First-principles data

| compound | symmetry | system | functional | result |
|---|---|---|---|---|
| Rb2Al2Si3O10 | Fdd2 | at T = 300 K | r2SCAN meta-GGA | heat-carrier mean free path (median) 1.6 nm; median speed of heat-carrying phonons 1.8 km s⁻¹; median τph (heat carriers) 0.97 ps |
| beta-Rb2C2O4 | - | conduction-band electrons | r2SCAN + SOC | thermopower S with 1e+18 carriers/cm³ at 600 K -652 μV/K; thermopower S with 1e+19 carriers/cm³ at 600 K -454 μV/K; thermopower S with 1e+20 carriers/cm³ at 600 K -261 μV/K; thermopower S with 1e+21 carriers/cm³ at 600 K -102 μV/K |